* alpha-quartz SiO2 [P3221], Mg on Si's site next to N on O's site, charge -1, spin 1, about C1 symmetry, nucleus: O with 1 Si at 1.56 Å and 1 Mg at 1.86 Å, 2.85 Å from the atom with the most spin: HSE06 isotropic part of the ¹⁷O hyperfine tensor -7.99 MHz, b(¹⁷O) in A∥ = a + 2b -3.38 MHz, ¹⁷O quadrupole coupling constant -2.48 MHz, EFG asymmetry parameter η 0.14, site spin magnetisation (Voronoi-cell integration) 0.038 electrons, s-projected spin magnetization within the atom's PAW sphere 0.002 electrons
* m-hafnium dioxide, Ni incorporated on the Hf sublattice, charge 0, spin 1, about C1 symmetry, nucleus: O with 1 Ni at 2.08 Å and 3 Hf at 2.09 to 2.20 Å, 2.08 Å from the atom with the most spin: PBEsol on HSE06 geometries (remark: the ground state is unsure; not a gapped ground state in this method) isotropic part of the ¹⁷O hyperfine tensor -25.8 MHz, b(¹⁷O) in A∥ = a + 2b -7.99 MHz, ¹⁷O quadrupole coupling constant -2.36 MHz, site spin magnetisation (Voronoi-cell integration) 0.108 electrons
* α-aluminium oxide, vacancy–Ge defect pair (V_O–Ge_Al), charge -2, spin 1/2, about C1 symmetry, nucleus: O with 4 Al at 1.84 to 2.19 Å, 3.3 Å from the atom with the most spin: DD-PBE0 on HSE06 geometries isotropic part of the ¹⁷O hyperfine tensor -42.2 MHz, b(¹⁷O) in A∥ = a + 2b -4.46 MHz, ¹⁷O quadrupole coupling constant 2.28 MHz, site spin magnetisation (Voronoi-cell integration) 0.041 electrons